bare Ni(111), ordered monolayer of the amine C12H27N (R-NH2 → RNH2*, R = dodecyl), 4.81 molecules per nm², 1 per cell / rev-vdW-DF2 / total number of gauche linkages in the tails: 0 per cell / average number of molecule–surface bonds: 1 per molecule / N(molecule)–Ni(surface) bond length: 2.05 angstrom